Compound & Case & Method & Remark & Number of back bonds broken in the simulation cell \\
\hline
reconstructed, F-bearing fluorinated monoclinic HfO$_{2}$($\bar{1}$11) after substitution of F for O (4.6 O sites per nm², 2 F per site) & surface unit cell of 1.31 nm² & r2SCAN+rVV10 & a rebuilt layer, which a real surface needn't reach & 4 \\